Computed values

Within LAK with a full core hole on r2SCAN geometries, an O atom (neighbours Ga at 1.83 Å (which has 4 O), Zn at 1.93 Å (4 O), Zn at 1.95 Å (4 O)) in amorphous InGaZnO4 of low density (5.24 g/cm³) (defect-free, quenched sample 8, 1 eV broadening, energy scale calibrated to ZnO's measured peak) (remark: not checked against measurements; a learned potential made the glass) is found to have an O K-edge absorption cross section at the 1st of 2 peaks of 1.18 Mb and a X-ray absorption cross-section σ at the 2nd of 2 O K-edge peaks of 0.47 Mb.